Computed values

| Crystal | Symmetry | Functional | Result |
|---|---|---|---|
| Y2TaCo2 | Immm | r²SCAN | DOS at EF with SOC 0.76 per eV per atom; atomization energy per atom with SOC 5.02 eV atom⁻¹ |
| fluorite protactinium(IV) oxide | - | r²SCAN | elastic stiffness constant C11 415 GPa; elastic stiffness constant C12 123 GPa; elastic stiffness constant C44 91.7 GPa |
| Mg6GaBi | Amm2 | r²SCAN | calculated bandgap energy 0.00 eV |
| hexagonal As4AtFrO6 | P6/mmm | r²SCAN+rVV10 | energy separation between the two highest valence bands 1.23 eV |
| monoclinic Au7Sn | C2/m | r²SCAN | mean atoms-in-molecules (AIM) basin volume for Au 18.4 Å3; mean atoms-in-molecules (AIM) basin volume for Sn 16.8 Å3 |
| trigonal Cr2O8Zr | P-3m1 | r²SCAN+rVV10 shifted to the HSE06 gap | static index of refraction (electronic only) 2.25; high-frequency dielectric constant 5.05; refractive index at 589 nm 2.38; long-wavelength refractive-index anisotropy 0.022; Δn at 589 nm 0.013; Abbe number Vd 12 |
| rhombohedral CaPd2Pt7Sr2 | R-3m | r²SCAN | DOS at EF with SOC 0.55 per eV per atom |
| cubic Ni3Zn | Pm-3m | r²SCAN | volume per atom 11.0 Å³ per atom |
| monoclinic Ca2GaGeP | P21/m | r²SCAN+rVV10 | B/G 1.64; longitudinal wave speed cL 4.80 km/s; transverse acoustic velocity 2.78 km/s; average sound velocity 3.09 km/s; Debye characteristic temperature 316 K; minimum lattice thermal conductivity κ_min 0.68 W/m·K |
| monoclinic La6S2SbSe3 | C2/m | r²SCAN+rVV10 | elastic stiffness constant C44 78.7 GPa; elastic stiffness constant C55 31.3 GPa; elastic stiffness constant C66 25.1 GPa; elastic stiffness constant C15 24.2 GPa; elastic stiffness constant C25 -13.2 GPa; elastic stiffness constant C35 -10.9 GPa |
| monoclinic PSe5Ti4 | C2/m | r²SCAN | intensity reflection coefficient at 450 nm 31 %; intensity reflection coefficient at 550 nm 40 %; intensity reflection coefficient at 633 nm 43 %; intensity reflection coefficient at 650 nm 43 % |
| monoclinic Cl6SnV2 | C2/m | r²SCAN+U+rVV10 | in-plane electron effective mass 1.8 m₀; m*_DOS (electrons) 6.3 m₀; effective density of states at the conduction band edge at 300 K 4e+20 cm^-3; energy difference from the first conduction band to the next with the same spin 0.66 eV; hole mass 5.9 m₀; in-plane hole effective mass 4.7 m₀ |
| ScNiCuGa | F-43m | r²SCAN | volume-normalized absorption cross section of a small nanosphere in water (400–700 nm) 21 μm²/μm³; volume-normalized absorption cross section of a small nanosphere in water (700–1350 nm) 6.0 μm²/μm³ |
| tetragonal AuInMg2S4 | I-42m | r²SCAN shifted to the HSE06 gap | ordinary-ray index of refraction at a wavelength of 589 nm 2.58; index of refraction along c at a wavelength of 589 nm 2.45 |
| phe-beryllium phosphorus nitride | - | r²SCAN | elastic stiffness constant C11 447 GPa; elastic stiffness constant C12 169 GPa; elastic stiffness constant C13 87.5 GPa; elastic stiffness constant C33 558 GPa; elastic stiffness constant C44 128 GPa; elastic stiffness constant C14 0.9 GPa |
| monoclinic C10H14 | P21/c | r²SCAN+rVV10 | shear elastic modulus 3.7 GPa; tensile modulus 9.7 GPa; ν 0.31; crystal density 1.11 g/cm³; K 8.5 GPa; universal elastic anisotropy index 0.85 |
| orthorhombic Ni5Zn6 | Immm | r²SCAN | width of the hyperbolic region 0.00 eV; mean imaginary part of the interband dielectric function from 800 to 2500 nm 37 |
| rhombohedral Cr2IrN | R3m | r²SCAN | max. atomic-sphere spin moment ms 2.22 μB |
| triclinic Ag4Al2Zn3 | P-1 | r²SCAN | Re(ε) at 633 nm -11; imaginary permittivity ε″ at 633 nm 28 |
| monoclinic LaPu2Se6Tl3 | C2/m | r²SCAN+rVV10 | E_f -1.48 eV atom⁻¹ |
| rhombohedral Ba2Ca | R-3m | r²SCAN | E_f 0.01 eV atom⁻¹ |
| orthorhombic CuLa2Pd3 | Pmm2 | r²SCAN | wavelength of the dip in R(λ) 710 nm; reflectivity at the dip wavelength 43 % |
| rhombohedral Cl12La7Zn | R-3 | r²SCAN+rVV10 | principal component of the electric field gradient at the zinc site 4.55 ×10²¹ V/m²; EFG asymmetry (Zn) 0.00; magnitude of e²qQ/h at the Zn site 13.4 MHz; maximum zinc nuclear quadrupole resonance (NQR) frequency 4.03 MHz |
| tetragonal IrRuSi2Yb | I-4m2 | r²SCAN | intensity reflection coefficient at 450 nm 42 %; intensity reflection coefficient at 550 nm 45 %; intensity reflection coefficient at 633 nm 47 %; intensity reflection coefficient at 650 nm 46 % |
| monoclinic Mo2V7W2 | C2/m | r²SCAN | partial DOS of V 3d states at EF per eV and V atom 1.07; partial DOS of W 5d states at EF per eV and W atom 0.42; partial DOS of Mo 4d states at EF per eV and Mo atom 0.42 |
| orthorhombic CuHfMg14 | Amm2 | r²SCAN | mean atoms-in-molecules (AIM) basin volume for Mg 15.6 Å3; mean atoms-in-molecules (AIM) basin volume for Hf 70.4 Å3; mean atoms-in-molecules (AIM) basin volume for Cu 41.0 Å3 |
| Cu3SeS | P63mc | r²SCAN | volume-normalized absorption cross section of a small nanosphere in water (400–700 nm) 7.7 μm²/μm³; volume-normalized absorption cross section of a small nanosphere in water (700–1350 nm) 24 μm²/μm³ |
| monoclinic CuO6Se2Tl2 | C2/m | r²SCAN+rVV10 shifted to the HSE06 gap | index of refraction along c at a wavelength of 589 nm 2.03; refractive index at 589 nm normal to the bc plane 2.15; refractive index n along [010] at λ = 589 nm 2.23 |
| orthorhombic FeTa6W5 | Immm | r²SCAN | mean atoms-in-molecules (AIM) basin volume for Ta 14.7 Å3; mean atoms-in-molecules (AIM) basin volume for W 18.9 Å3; mean atoms-in-molecules (AIM) basin volume for Fe 14.5 Å3 |
| tetragonal AgCu2F8La | I-4 | r²SCAN | convex hull distance ΔE_hull 92 meV atom⁻¹; E_coh 4.33 eV atom⁻¹; crystal density 5.29 g/cm³ |
| tetragonal La2NiZn7 | P-4m2 | r²SCAN | crystal density 7.02 g/cm³ |
| tetragonal AlRu3Ta2 | P4/mmm | r²SCAN | magnetization M 0.06 Bohr magnetons per atom |